{"formula": "In17 Sr2", "sg": "R-3m, rhombohedral", "xc": "r²SCAN", "formation energy [eV per atom]": -0.18}
{"formula": "Ca1 Pd3", "sg": "I4/mmm, tetragonal", "xc": "r²SCAN", "formation energy [eV per atom]": -0.51}
{"formula": "Rh", "sg": "Cmcm", "xc": "r²SCAN", "formation energy [eV per atom]": 0.11}
{"formula": "Cu1 Ge3 Ni5", "sg": "P63/mcm, hexagonal", "xc": "r²SCAN", "formation energy [eV per atom]": -0.20}
{"formula": "F6 Pt1 Sc1", "sg": "P-1, triclinic", "xc": "r²SCAN", "formation energy [eV per atom]": -2.74}
{"formula": "Ba8 Cu1 O24 W3 Y4", "sg": "I4/mmm, tetragonal", "xc": "r²SCAN", "formation energy [eV per atom]": -3.06}
{"formula": "Mn4 Sc2 Si5", "sg": "Ibam, orthorhombic", "xc": "r²SCAN", "formation energy [eV per atom]": -0.55}
{"formula": "C20H30Br2Th", "sg": "Fmm2, orthorhombic", "xc": "r2SCAN+rVV10", "formation energy [eV per atom]": -0.23}
{"formula": "In2 O16 Rb2 Te6", "sg": "P-1, triclinic", "xc": "r²SCAN", "formation energy [eV per atom]": -1.39}
{"formula": "BaMo(BO3)2", "sg": "P-1", "xc": "r2SCAN+U", "formation energy [eV per atom]": -2.69}
{"formula": "NiRh4ZnAl2", "sg": "P4/mmm", "xc": "r²SCAN", "formation energy [eV per atom]": -0.71}
{"formula": "Ge1 Ru1 Y1", "sg": "I4/mmm, tetragonal", "xc": "r²SCAN", "formation energy [eV per atom]": -0.81}
{"formula": "Au1 Na1 S3", "sg": "C2/c, monoclinic", "xc": "r²SCAN", "formation energy [eV per atom]": -0.42}
{"formula": "Ag1 Ca2 Pd1", "sg": "Fm-3m, cubic", "xc": "r²SCAN", "formation energy [eV per atom]": -0.47}
{"formula": "Ca1 Co1 O6 Os1", "sg": "P312, trigonal", "xc": "r2SCAN+U", "formation energy [eV per atom]": -1.69}
{"formula": "Be2 F7 K2 Li1", "sg": "P-421m, tetragonal", "xc": "r²SCAN", "formation energy [eV per atom]": -3.36}